Calculated properties

According to MS1, AuRhMg₂(110) surface (space group Fm3̄m) (4.5 Å thick layer) (remark: doubtful: it includes the strain energy of another functional's geometry) has a surface formation energy of 1.2 J/m^2.

According to LDA, PtLaBN(100) surface (space group P4/nmm) (9.5 Å thick layer) (remark: doubtful: it includes the strain energy of another functional's geometry) has a surface formation energy of 1.9 J/m^2.

According to HSEsol, the (010) surface of ZrTiN (space group C2/m) (9.5 Å film) (remark: doubtful: it includes the strain energy of another functional's geometry) has a surface formation energy of 2.5 J/m^2.

At the HSE12+SOC level, SnAlZn₂Ba(100) surface (space group I4mm) (11.5 Å thick layer) (remark: doubtful: it includes the strain energy of another functional's geometry) shows a surface formation energy of 0.8 J/m^2.

According to LDA, Bi₂O₂S(100) surface (space group Pnnm) (3.8 Å thick layer) (remark: doubtful: it includes the strain energy of another functional's geometry) has a surface formation energy of 0.5 J/m^2.

According to GGA-PBEsol, Al₃Ni₂Mn(110) surface (space group P4/mmm) (7.9 Å thick layer) has a surface formation energy of 1.9 J/m^2.

According to r²SCAN, Co₃V(111) surface (space group Pm3̄m) (4.0 Å thick layer) (remark: doubtful) has a surface formation energy of 2.2 J/m^2.

According to GGA-PBEsol, the (010) surface of Hf2CoAu (space group P21/m) (6.2 Å film) has a surface formation energy of 2.2 J/m^2.

At the HSE level, ordered Cd₀.₂Zn₀.₈S₀.₄Se₀.₆(100) surface (space group Imm2) (7.9 Å thick layer) shows a surface formation energy of 0.4 J/m^2.

At the r²SCAN level, the (100) surface of La2Y2Ge2O (space group I4/mmm) (4.5 Å film) shows a surface formation energy of 1.0 J/m^2.

According to r²SCAN, B2 ZnRh(110) surface (6.3 Å thick layer) has a surface formation energy of 1.9 J/m^2.

According to SevenNet-0 (machine-learned potential), Ga₄Eu(100) surface (space group I4/mmm) (8.6 Å thick layer) has a surface formation energy of 0.5 J/m^2.

At the GGA-PBEsol level, TiBaO₃(001) surface (space group P2₁/m) (12.6 Å thick layer) shows a surface formation energy of 0.4 J/m^2.

At the r²SCAN+D3(BJ) level, MgSO₄(100) surface (space group I4̄) (5.2 Å thick layer) (remark: doubtful: it includes the strain energy of another functional's geometry) shows a surface formation energy of 0.4 J/m^2.

At the r²SCAN+SOC level, CuCaSb(112̄0) surface (space group P6₃/mmc) (4.4 Å thick layer) shows a surface formation energy of 0.9 J/m^2.

According to WC, the (010) surface of Ti3Ru3Ni2Al2 (space group Amm2) (6.2 Å film) (remark: doubtful: it includes the strain energy of another functional's geometry) has a surface formation energy of 2.5 J/m^2.